Relaxed structures from a DFT study of a neutral Al atom on Ge's site in H-covered Ge(111)

They can include metastable forms and reference structures, such as a clean host or a free molecule. Learned potentials proposed many of the starting structures, and made any amorphous part.

A slab (AlGe107H18), relaxed in r2SCAN+rVV10 with the first 27 atoms held:
126
Lattice="12.0007 0 0 -6.0004 10.3929 0 0 0 32.5" pbc="T T F"
H 0 2.309 6
H 4 2.309 6
H 8.001 2.309 6
H -2 5.774 6
H 2 5.774 6
H 6 5.774 6
H -4 9.238 6
H 0 9.238 6
H 4 9.238 6
Ge 0 2.309 7.54
Ge 4 2.309 7.54
Ge 8.001 2.309 7.54
Ge -2 5.774 7.54
Ge 2 5.774 7.54
Ge 6 5.774 7.54
Ge -4 9.238 7.54
Ge 0 9.238 7.54
Ge 4 9.238 7.54
Ge 2 1.155 8.357
Ge 6 1.155 8.357
Ge 10.001 1.155 8.357
Ge 0 4.619 8.357
Ge 4 4.619 8.357
Ge 8.001 4.619 8.357
Ge -2 8.083 8.357
Ge 2 8.083 8.357
Ge 6 8.083 8.357
Ge 2.004 1.153 10.795
Ge 6.004 1.153 10.794
Ge 10.005 1.153 10.794
Ge 0.004 4.617 10.794
Ge 4.004 4.617 10.794
Ge 8.004 4.617 10.794
Ge -1.997 8.081 10.795
Ge 2.004 8.081 10.794
Ge 6.004 8.081 10.795
Ge -1.996 3.462 11.612
Ge 2.004 3.462 11.614
Ge 6.004 3.462 11.612
Ge -3.996 6.926 11.615
Ge 0.004 6.926 11.613
Ge 4.004 6.926 11.614
Ge -5.996 10.39 11.615
Ge -1.996 10.39 11.614
Ge 2.005 10.39 11.613
Ge -1.992 3.459 14.059
Ge 2.008 3.46 14.061
Ge 6.008 3.46 14.059
Ge -3.992 6.924 14.062
Ge 0.009 6.923 14.06
Ge 4.008 6.924 14.061
Ge -5.992 10.388 14.063
Ge -1.992 10.388 14.062
Ge 2.008 10.388 14.059
Ge 0.007 2.306 14.883
Ge 4.008 2.306 14.882
Ge 8.008 2.305 14.88
Ge -1.992 5.768 14.883
Ge 2.008 5.769 14.884
Ge 6.007 5.769 14.882
Ge -3.992 9.234 14.885
Ge 0.009 9.233 14.882
Ge 4.007 9.234 14.883
Ge 0.011 2.305 17.33
Ge 4.013 2.304 17.329
Ge 8.013 2.302 17.326
Ge -1.984 5.764 17.33
Ge 2.012 5.766 17.331
Ge 6.011 5.765 17.329
Ge -3.986 9.23 17.333
Ge 0.016 9.23 17.33
Ge 4.01 9.23 17.33
Ge 6.01 1.149 18.153
Ge 10.009 1.149 18.153
Ge 2.009 1.152 18.153
Ge 0.012 4.614 18.164
Ge 4.009 4.614 18.161
Ge 8.01 4.613 18.153
Ge -1.987 8.075 18.154
Ge 2.011 8.075 18.163
Ge 6.008 8.077 18.153
Ge 6.019 1.146 20.597
Ge 10.013 1.148 20.597
Ge 2.019 1.154 20.595
Ge 0.026 4.615 20.61
Ge 4.01 4.613 20.607
Ge 8.017 4.607 20.597
Ge -1.968 8.065 20.596
Ge 2.016 8.063 20.61
Ge 6.011 8.068 20.595
Ge -1.984 3.461 21.427
Ge 6.008 3.46 21.43
Ge -3.988 6.926 21.413
Ge -5.99 10.387 21.414
Ge -1.992 10.383 21.413
Ge 2.011 10.381 21.427
Ge 2.01 3.459 21.465
Ge 0.014 6.921 21.47
Ge 4.01 6.923 21.465
Ge -3.975 6.91 23.844
Ge -5.982 10.383 23.845
Ge -1.971 10.381 23.843
Ge -1.971 3.462 23.865
Ge 2.033 3.505 23.898
Ge 6.017 3.455 23.869
Ge 0.083 6.881 23.907
Ge 3.981 6.88 23.898
Ge 2.017 10.369 23.865
Ge 0.034 2.302 24.631
Ge 3.998 2.29 24.628
Ge 8.02 2.299 24.635
Ge -1.976 5.792 24.626
Ge 6.016 5.787 24.628
Ge -3.984 9.229 24.619
Ge -0.004 9.209 24.627
Ge 4.024 9.213 24.631
Al 2.015 5.765 24.935
H 0 2.272 26.172
H 4.032 2.262 26.169
H 8.022 2.298 26.176
H -2.024 5.768 26.167
H 6.058 5.771 26.169
H -3.984 9.23 26.161
H -0.007 9.262 26.168
H 4.033 9.257 26.172
H 2.026 5.759 26.528

A slab (AlGe107H18), relaxed in r2SCAN+rVV10 with the first 27 atoms held:
126
Lattice="12.0007 0 0 -6.0004 10.3929 0 0 0 32.5" pbc="T T F"
H 0 2.309 6
H 4 2.309 6
H 8.001 2.309 6
H -2 5.774 6
H 2 5.774 6
H 6 5.774 6
H -4 9.238 6
H 0 9.238 6
H 4 9.238 6
Ge 0 2.309 7.54
Ge 4 2.309 7.54
Ge 8.001 2.309 7.54
Ge -2 5.774 7.54
Ge 2 5.774 7.54
Ge 6 5.774 7.54
Ge -4 9.238 7.54
Ge 0 9.238 7.54
Ge 4 9.238 7.54
Ge 2 1.155 8.357
Ge 6 1.155 8.357
Ge 10.001 1.155 8.357
Ge 0 4.619 8.357
Ge 4 4.619 8.357
Ge 8.001 4.619 8.357
Ge -2 8.083 8.357
Ge 2 8.083 8.357
Ge 6 8.083 8.357
Ge 2.004 1.153 10.794
Ge 6.004 1.153 10.795
Ge 10.004 1.153 10.795
Ge 0.004 4.617 10.794
Ge 4.004 4.617 10.794
Ge 8.004 4.617 10.795
Ge -1.997 8.081 10.795
Ge 2.004 8.081 10.795
Ge 6.004 8.081 10.795
Ge -1.996 3.463 11.614
Ge 2.004 3.462 11.614
Ge 6.004 3.462 11.614
Ge -3.997 6.926 11.616
Ge 0.004 6.926 11.614
Ge 4.004 6.926 11.614
Ge -5.996 10.39 11.614
Ge -1.996 10.39 11.614
Ge 2.004 10.391 11.614
Ge -1.992 3.46 14.061
Ge 2.008 3.459 14.061
Ge 6.008 3.46 14.061
Ge -3.993 6.924 14.063
Ge 0.008 6.923 14.061
Ge 4.008 6.923 14.061
Ge -5.992 10.388 14.06
Ge -1.993 10.388 14.061
Ge 2.008 10.388 14.061
Ge 0.007 2.305 14.883
Ge 4.007 2.305 14.883
Ge 8.007 2.306 14.883
Ge -1.993 5.77 14.886
Ge 2.007 5.77 14.883
Ge 6.007 5.77 14.886
Ge -3.993 9.234 14.886
Ge 0.007 9.234 14.883
Ge 4.008 9.234 14.883
Ge 0.014 2.304 17.329
Ge 4.011 2.303 17.329
Ge 8.013 2.302 17.33
Ge -1.985 5.765 17.334
Ge 2.012 5.764 17.329
Ge 6.011 5.765 17.334
Ge -3.988 9.234 17.334
Ge 0.012 9.231 17.329
Ge 4.013 9.231 17.329
Ge 10.011 1.15 18.154
Ge 2.008 1.152 18.163
Ge 6.008 1.15 18.156
Ge 0.011 4.613 18.162
Ge 4.007 4.613 18.163
Ge 8.009 4.614 18.159
Ge -1.991 8.078 18.159
Ge 2.009 8.077 18.154
Ge 6.009 8.078 18.159
Ge 6.015 1.146 20.599
Ge 10.02 1.147 20.598
Ge 2.019 1.183 20.606
Ge 0.05 4.59 20.604
Ge 3.986 4.589 20.606
Ge 8.017 4.603 20.604
Ge -1.978 8.077 20.604
Ge 2.017 8.071 20.598
Ge 6.015 8.075 20.604
Ge 0.019 0.003 21.428
Ge 4.002 0.002 21.429
Ge -1.977 3.462 21.425
Ge 6 3.462 21.429
Ge -3.988 6.922 21.422
Ge 0.013 6.91 21.425
Ge 4.007 6.911 21.428
Ge 2.011 10.387 21.423
Ge 2.008 3.46 21.548
Ge 0.016 0.006 23.863
Ge 4.039 0.013 23.865
Ge -1.966 3.427 23.86
Ge 6.009 3.425 23.865
Ge -3.976 6.915 23.858
Ge 0.049 6.918 23.86
Ge 4.003 6.913 23.863
Ge 2.024 10.38 23.861
Al 2.026 3.451 24.044
Ge 8.017 2.312 24.627
Ge -1.972 5.758 24.623
Ge 6.01 5.755 24.625
Ge -3.979 9.24 24.626
Ge 0.006 9.223 24.628
Ge 4.026 9.223 24.631
Ge -0.02 2.284 24.745
Ge 4.044 2.284 24.75
Ge 2.013 5.805 24.746
H 8.021 2.303 26.169
H -1.979 5.762 26.165
H 6.019 5.764 26.168
H -3.982 9.228 26.168
H 0.016 9.225 26.169
H 4.022 9.226 26.172
H -0.305 2.121 26.253
H 4.341 2.113 26.254
H 2.011 6.133 26.253

A slab (AlGe107H18), relaxed in r2SCAN+rVV10 with the first 27 atoms held:
126
Lattice="12.0007 0 0 -6.0004 10.3929 0 0 0 32.5" pbc="T T F"
H 0 2.309 6
H 4 2.309 6
H 8.001 2.309 6
H -2 5.774 6
H 2 5.774 6
H 6 5.774 6
H -4 9.238 6
H 0 9.238 6
H 4 9.238 6
Ge 0 2.309 7.54
Ge 4 2.309 7.54
Ge 8.001 2.309 7.54
Ge -2 5.774 7.54
Ge 2 5.774 7.54
Ge 6 5.774 7.54
Ge -4 9.238 7.54
Ge 0 9.238 7.54
Ge 4 9.238 7.54
Ge 2 1.155 8.357
Ge 6 1.155 8.357
Ge 10.001 1.155 8.357
Ge 0 4.619 8.357
Ge 4 4.619 8.357
Ge 8.001 4.619 8.357
Ge -2 8.083 8.357
Ge 2 8.083 8.357
Ge 6 8.083 8.357
Ge 2.004 1.153 10.795
Ge 6.004 1.153 10.795
Ge 10.004 1.153 10.795
Ge 0.004 4.617 10.795
Ge 4.004 4.617 10.795
Ge 8.004 4.616 10.794
Ge -1.995 8.082 10.794
Ge 2.004 8.082 10.795
Ge 6.003 8.082 10.794
Ge -1.996 3.462 11.616
Ge 2.004 3.462 11.616
Ge 6.004 3.462 11.615
Ge -3.996 6.926 11.608
Ge 0.004 6.926 11.615
Ge 4.004 6.927 11.616
Ge -5.997 10.391 11.615
Ge -1.996 10.391 11.615
Ge 2.004 10.391 11.616
Ge -3.991 6.924 14.05
Ge -1.991 3.459 14.063
Ge 2.008 3.46 14.064
Ge 6.008 3.46 14.062
Ge 0.01 6.924 14.063
Ge 4.007 6.924 14.063
Ge -5.993 10.389 14.062
Ge -1.992 10.389 14.062
Ge 2.008 10.389 14.064
Ge 0.007 2.306 14.891
Ge 4.006 2.306 14.889
Ge 8.007 2.307 14.888
Ge -1.998 5.773 14.88
Ge 2.007 5.77 14.891
Ge 6.01 5.773 14.88
Ge -3.994 9.231 14.88
Ge 0.005 9.234 14.887
Ge 4.007 9.235 14.887
Ge 0.019 2.307 17.338
Ge 4.007 2.306 17.336
Ge 8.013 2.302 17.335
Ge -1.986 5.766 17.323
Ge 2.011 5.759 17.338
Ge 6.016 5.768 17.323
Ge -3.987 9.228 17.323
Ge 0.012 9.232 17.335
Ge 4.01 9.232 17.335
Ge 2.007 1.138 18.17
Ge 6.004 1.153 18.162
Ge 10.013 1.153 18.16
Ge -0.003 4.621 18.171
Ge 4.019 4.622 18.169
Ge 8.009 4.617 18.161
Ge -1.995 8.077 18.161
Ge 2.007 8.074 18.16
Ge 6.007 8.08 18.161
Ge 6.011 1.149 20.608
Ge 2.023 1.162 20.603
Ge 10.024 1.152 20.606
Ge 0.044 4.594 20.605
Ge 4.006 4.596 20.603
Ge 8.02 4.601 20.607
Ge -1.975 8.075 20.607
Ge 2.014 8.065 20.606
Ge 6.013 8.076 20.607
Ge 0.025 -0.001 21.421
Ge -1.978 3.478 21.414
Ge 6.004 3.475 21.417
Ge -3.99 6.923 21.42
Ge 0 6.903 21.414
Ge 4.013 6.908 21.421
Ge -2.007 10.385 21.417
Ge 2.012 10.386 21.419
Al 2.011 3.459 21.497
Ge 0.02 0.003 23.863
Ge 4.019 0.002 23.86
Ge -1.968 3.447 23.856
Ge 6.008 3.447 23.86
Ge 2.023 3.452 23.95
Ge -3.981 6.918 23.859
Ge 0.031 6.91 23.856
Ge 4.008 6.91 23.863
Ge 2.018 10.383 23.858
Ge 8.018 2.307 24.635
Ge -1.98 5.763 24.638
Ge 6.015 5.763 24.641
Ge -3.983 9.232 24.641
Ge 0.012 9.225 24.636
Ge 4.02 9.227 24.637
Ge 0.012 2.3 24.713
Ge 4.023 2.297 24.714
Ge 2.015 5.768 24.713
H -0.118 2.227 26.249
H 4.157 2.22 26.249
H 8.021 2.298 26.178
H -1.985 5.766 26.181
H 6.023 5.768 26.183
H 2.013 5.918 26.248
H -3.983 9.223 26.183
H 0.02 9.227 26.178
H 4.015 9.23 26.179

A slab (AlGe107H18), relaxed in r2SCAN+rVV10 with the first 27 atoms held:
126
Lattice="12.0007 0 0 -6.0004 10.3929 0 0 0 32.5" pbc="T T F"
H 0 2.309 6
H 4 2.309 6
H 8.001 2.309 6
H -2 5.774 6
H 2 5.774 6
H 6 5.774 6
H -4 9.238 6
H 0 9.238 6
H 4 9.238 6
Ge 0 2.309 7.54
Ge 4 2.309 7.54
Ge 8.001 2.309 7.54
Ge -2 5.774 7.54
Ge 2 5.774 7.54
Ge 6 5.774 7.54
Ge -4 9.238 7.54
Ge 0 9.238 7.54
Ge 4 9.238 7.54
Ge 2 1.155 8.357
Ge 6 1.155 8.357
Ge 10.001 1.155 8.357
Ge 0 4.619 8.357
Ge 4 4.619 8.357
Ge 8.001 4.619 8.357
Ge -2 8.083 8.357
Ge 2 8.083 8.357
Ge 6 8.083 8.357
Ge 2.004 1.153 10.795
Ge 6.004 1.153 10.796
Ge 10.004 1.153 10.795
Ge 0.004 4.617 10.795
Ge 4.005 4.617 10.795
Ge 8.004 4.617 10.795
Ge -1.997 8.081 10.795
Ge 2.004 8.082 10.795
Ge 6.004 8.081 10.789
Ge -1.997 3.462 11.616
Ge 2.005 3.462 11.616
Ge 6.004 3.463 11.618
Ge -4 6.929 11.612
Ge 0.004 6.927 11.616
Ge 4.007 6.928 11.612
Ge -5.997 10.388 11.612
Ge -1.997 10.391 11.617
Ge 2.004 10.391 11.618
Ge -1.991 3.461 14.062
Ge 2.008 3.46 14.062
Ge 6.009 3.46 14.066
Ge -3.997 6.927 14.057
Ge 0.008 6.923 14.062
Ge 4.013 6.926 14.057
Ge -5.992 10.383 14.057
Ge -1.992 10.388 14.066
Ge 2.008 10.388 14.066
Ge 0.006 2.296 14.878
Ge 4.006 2.307 14.89
Ge 8.008 2.307 14.89
Ge -2.004 5.776 14.876
Ge 2.015 5.775 14.878
Ge 6.006 5.771 14.892
Ge -3.995 9.235 14.892
Ge 0.006 9.233 14.889
Ge 4.007 9.235 14.891
Ge 0.015 2.319 17.317
Ge 4.01 2.304 17.339
Ge 8.016 2.304 17.338
Ge -1.974 5.759 17.315
Ge 1.999 5.756 17.317
Ge 6.013 5.761 17.343
Ge -3.982 9.234 17.343
Ge 0.012 9.228 17.338
Ge 4.01 9.232 17.341
Ge 6.009 1.15 18.16
Ge 2 1.158 18.169
Ge 10.016 1.157 18.165
Ge 0.004 4.617 18.165
Ge 3.998 4.618 18.169
Ge 8.019 4.618 18.166
Ge -1.99 8.068 18.166
Ge 2.005 8.069 18.165
Ge 6.009 8.079 18.162
Ge 6.02 1.144 20.607
Ge 2.033 1.163 20.619
Ge 10.014 1.159 20.614
Al 0.02 4.608 20.606
Ge 4.009 4.587 20.619
Ge 8.026 4.589 20.617
Ge -1.962 8.076 20.616
Ge 2.003 8.07 20.614
Ge 6.018 8.073 20.607
Ge 0.015 0.002 21.421
Ge -1.985 3.464 21.449
Ge 1.998 3.465 21.449
Ge 6.011 3.463 21.425
Ge -3.981 6.918 21.419
Ge 0.007 6.916 21.449
Ge 4.006 6.915 21.421
Ge -1.994 10.385 21.425
Ge 2.016 10.384 21.429
Ge 2.039 3.442 23.881
Ge 6.02 3.448 23.867
Ge 10.004 3.442 23.88
Ge -3.976 6.915 23.859
Ge 0.021 6.937 23.881
Ge 4.015 6.914 23.861
Ge -5.98 10.388 23.861
Ge -1.975 10.384 23.867
Ge 2.018 10.383 23.87
Ge 6.018 5.764 24.645
Ge -3.983 9.228 24.645
Ge 4.021 9.226 24.645
Ge 0.019 2.304 24.66
Ge 4.026 2.295 24.681
Ge 8.009 2.295 24.681
Ge -1.98 5.762 24.659
Ge 2.015 5.761 24.66
Ge 0.017 9.238 24.681
H 0.016 2.279 26.202
H 4.074 2.267 26.223
H 7.967 2.273 26.223
H -1.999 5.773 26.202
H 2.035 5.775 26.202
H 6.02 5.767 26.187
H -3.984 9.225 26.187
H 4.025 9.224 26.188
H 0.015 9.286 26.223

A slab (AlGe107H18), relaxed in r2SCAN+rVV10 with the first 27 atoms held:
126
Lattice="12.0007 0 0 -6.0004 10.3929 0 0 0 32.5" pbc="T T F"
H 0 2.309 6
H 4 2.309 6
H 8.001 2.309 6
H -2 5.774 6
H 2 5.774 6
H 6 5.774 6
H -4 9.238 6
H 0 9.238 6
H 4 9.238 6
Ge 0 2.309 7.54
Ge 4 2.309 7.54
Ge 8.001 2.309 7.54
Ge -2 5.774 7.54
Ge 2 5.774 7.54
Ge 6 5.774 7.54
Ge -4 9.238 7.54
Ge 0 9.238 7.54
Ge 4 9.238 7.54
Ge 2 1.155 8.357
Ge 6 1.155 8.357
Ge 10.001 1.155 8.357
Ge 0 4.619 8.357
Ge 4 4.619 8.357
Ge 8.001 4.619 8.357
Ge -2 8.083 8.357
Ge 2 8.083 8.357
Ge 6 8.083 8.357
Ge 2.008 1.171 10.785
Ge 6.003 1.153 10.797
Ge 10.009 1.154 10.797
Ge 0.022 4.607 10.784
Ge 3.99 4.605 10.785
Ge 8.006 4.61 10.799
Ge -1.989 8.083 10.799
Ge 2.005 8.077 10.797
Ge 6.004 8.081 10.798
Ge 0.009 0.005 11.623
Ge 3.995 0.004 11.626
Ge -1.99 3.467 11.624
Ge 1.999 3.465 11.635
Ge 5.994 3.467 11.627
Ge -3.997 6.927 11.618
Ge 0.003 6.918 11.624
Ge 4.001 6.918 11.623
Ge 2.003 10.392 11.618
Ge 0.006 0.006 14.072
Ge 4.026 0.01 14.078
Ge -1.984 3.439 14.076
Ge 6.005 3.437 14.078
Al 2.013 3.457 14.071
Ge -3.989 6.922 14.066
Ge 0.03 6.927 14.076
Ge 3.998 6.921 14.073
Ge 2.013 10.386 14.066
Ge 0.006 2.312 14.902
Ge 3.994 2.313 14.9
Ge 8.004 2.312 14.886
Ge -1.988 5.767 14.881
Ge 2.001 5.767 14.902
Ge 6.001 5.764 14.882
Ge -3.991 9.243 14.882
Ge 0 9.234 14.886
Ge 4.009 9.233 14.888
Ge -0.002 2.29 17.335
Ge 4.034 2.29 17.335
Ge 8.015 2.296 17.336
Ge -1.981 5.763 17.33
Ge 2.016 5.785 17.336
Ge 6.012 5.762 17.331
Ge -3.985 9.234 17.331
Ge 0.019 9.232 17.336
Ge 4.014 9.23 17.337
Ge 6.016 1.146 18.181
Ge 10.005 1.145 18.18
Ge 2.013 1.155 18.156
Ge 0.016 4.609 18.158
Ge 4.006 4.608 18.156
Ge 8.012 4.612 18.156
Ge -1.989 8.077 18.156
Ge 2.011 8.084 18.18
Ge 6.014 8.076 18.156
Ge 2.017 1.145 20.602
Ge 6.025 1.141 20.623
Ge 10.01 1.141 20.622
Ge 0.016 4.61 20.604
Ge 4.017 4.61 20.602
Ge 8.018 4.608 20.604
Ge -1.982 8.074 20.604
Ge 2.017 8.082 20.622
Ge 6.017 8.074 20.604
Ge -1.984 3.456 21.431
Ge 2.016 3.455 21.426
Ge 6.016 3.456 21.431
Ge -3.984 6.919 21.426
Ge 0.015 6.919 21.431
Ge 4.017 6.919 21.43
Ge -5.983 10.383 21.43
Ge -1.985 10.383 21.431
Ge 2.016 10.384 21.461
Ge -1.982 3.454 23.872
Ge 2.019 3.453 23.867
Ge 6.02 3.455 23.872
Ge -3.981 6.918 23.867
Ge 0.018 6.918 23.872
Ge 4.02 6.918 23.871
Ge -5.981 10.381 23.871
Ge -1.982 10.381 23.872
Ge 2.019 10.382 23.9
Ge 0.02 2.298 24.654
Ge 4.019 2.299 24.653
Ge 8.02 2.304 24.667
Ge -1.981 5.763 24.656
Ge 2.02 5.762 24.654
Ge 6.021 5.764 24.656
Ge -3.981 9.226 24.656
Ge 0.015 9.225 24.667
Ge 4.025 9.224 24.665
H 0.024 2.298 26.196
H 4.02 2.298 26.196
H 8.022 2.321 26.209
H -1.983 5.764 26.198
H 2.022 5.759 26.196
H 6.026 5.765 26.199
H -3.979 9.221 26.199
H 0.001 9.215 26.209
H 4.043 9.214 26.208

A slab (AlGe107H17), relaxed in r2SCAN+rVV10 with the first 27 atoms held:
125
Lattice="12.0007 0 0 -6.0004 10.3929 0 0 0 32.5" pbc="T T F"
H 0 2.309 6
H 4 2.309 6
H 8.001 2.309 6
H -2 5.774 6
H 2 5.774 6
H 6 5.774 6
H -4 9.238 6
H 0 9.238 6
H 4 9.238 6
Ge 0 2.309 7.54
Ge 4 2.309 7.54
Ge 8.001 2.309 7.54
Ge -2 5.774 7.54
Ge 2 5.774 7.54
Ge 6 5.774 7.54
Ge -4 9.238 7.54
Ge 0 9.238 7.54
Ge 4 9.238 7.54
Ge 2 1.155 8.357
Ge 6 1.155 8.357
Ge 10.001 1.155 8.357
Ge 0 4.619 8.357
Ge 4 4.619 8.357
Ge 8.001 4.619 8.357
Ge -2 8.083 8.357
Ge 2 8.083 8.357
Ge 6 8.083 8.357
Ge 2.003 1.153 10.795
Ge 6.004 1.153 10.794
Ge 10.003 1.153 10.794
Ge 0.003 4.617 10.795
Ge 4.003 4.617 10.795
Ge 8.004 4.617 10.794
Ge -1.997 8.081 10.795
Ge 2.003 8.081 10.795
Ge 6.003 8.081 10.795
Ge -1.995 3.462 11.611
Ge 2.005 3.462 11.613
Ge 6.005 3.461 11.611
Ge -3.996 6.925 11.612
Ge 0.005 6.926 11.612
Ge 4.005 6.926 11.613
Ge -5.997 10.391 11.611
Ge -1.995 10.391 11.611
Ge 2.005 10.39 11.611
Ge -1.993 3.46 14.058
Ge 2.008 3.46 14.061
Ge 6.008 3.46 14.058
Ge -3.993 6.922 14.059
Ge 0.008 6.924 14.061
Ge 4.007 6.924 14.061
Ge -5.995 10.39 14.059
Ge -1.991 10.389 14.059
Ge 2.007 10.389 14.058
Ge 0.008 2.306 14.878
Ge 4.01 2.305 14.878
Ge 8.009 2.304 14.875
Ge -1.99 5.767 14.878
Ge 2.009 5.768 14.881
Ge 6.008 5.767 14.878
Ge -3.991 9.233 14.868
Ge 0.011 9.232 14.877
Ge 4.008 9.232 14.878
Ge 0.011 2.305 17.327
Ge 4.013 2.305 17.327
Ge 8.012 2.302 17.323
Ge -1.986 5.764 17.327
Ge 2.012 5.767 17.331
Ge 6.01 5.764 17.328
Ge -3.988 9.231 17.314
Ge 0.015 9.23 17.327
Ge 4.009 9.23 17.327
Ge 2.014 1.145 18.132
Ge 6.014 1.147 18.142
Ge 10.013 1.147 18.142
Ge 8.014 4.61 18.142
Ge -1.987 8.075 18.133
Ge 6.015 8.076 18.132
Ge 0.016 4.612 18.155
Ge 4.011 4.612 18.156
Ge 2.014 8.073 18.155
Ge 2.017 1.14 20.576
Ge 6.018 1.146 20.589
Ge 10.016 1.146 20.589
Ge 0.021 4.612 20.608
Ge 4.012 4.613 20.609
Ge 8.017 4.609 20.589
Ge -1.989 8.077 20.576
Ge 2.016 8.068 20.607
Ge 6.022 8.077 20.575
Ge 2.017 3.437 21.426
Ge -1.982 3.454 21.409
Ge 6.019 3.454 21.409
Ge -3.983 6.919 21.399
Ge 0.004 6.926 21.426
Ge 4.033 6.927 21.425
Ge -5.981 10.382 21.399
Ge -1.983 10.382 21.399
Ge 2.018 10.382 21.409
Ge -1.98 3.453 23.85
Ge 6.02 3.453 23.849
Ge -3.981 6.919 23.838
Ge -5.981 10.381 23.837
Ge -1.982 10.381 23.837
Ge 2.019 10.382 23.85
Ge 2.019 3.389 23.893
Ge -0.034 6.948 23.892
Ge 4.072 6.948 23.89
Al 2.02 5.76 24.282
Ge 0.006 2.272 24.634
Ge 4.036 2.272 24.632
Ge 8.021 2.298 24.632
Ge -2.008 5.763 24.632
Ge 6.049 5.762 24.632
Ge -3.98 9.227 24.623
Ge 4.035 9.25 24.633
Ge 0.005 9.251 24.632
H -0.001 2.254 26.176
H 4.048 2.254 26.174
H 8.024 2.297 26.174
H -2.024 5.761 26.174
H 6.069 5.762 26.174
H -3.977 9.226 26.165
H -0.002 9.266 26.174
H 4.047 9.264 26.175
